Calculated properties

Within MACE-MPA-0 (machine-learned potential), BaSrSe2O8 [P-3m1, no. 164] is found to have a shear modulus (Hill average) of 18.60 GPa, a Young's modulus (Hill average) of 49.50 GPa, an elastic constant C11 of 77.87 GPa, an elastic constant C12 of 40.32 GPa, an elastic constant C13 of 32.56 GPa and an elastic constant C33 of 73.00 GPa.

Within HISS+SOC, Hg2Zn3S3Se2 [R3m, no. 160] is found to have a calculated band gap of 1.2 eV.

Within r2SCAN0, HgCdSe2 [Cm] is found to have a calculated band gap of 1.5 eV.

Within MS-PBEl, Ta2VCN2 [Pm, no. 6] is found to have a density of states within about 0.2 eV of the Fermi level of 0.273 states/eV per atom.

Ar [Pm-3n] (at 1.5 GPa) was studied in rVV10, where its volume equals 30 Å³ per atom.

Within DFT-r2SCAN, InGeO3 [P-31m, no. 162] is found to have a mean electronic relative permittivity of 3.837 and a long-wavelength refractive index (mean over directions) of 1.959.

Ti6PtSn2 [P-62m, no. 189] was studied in BEEF-vdW, where its volume equals 18 Å³ per atom.

Rb2PdCl4 [P4/mmm, no. 123] was studied in DFT-PBEsol, where its volume equals 31 Å³ per atom.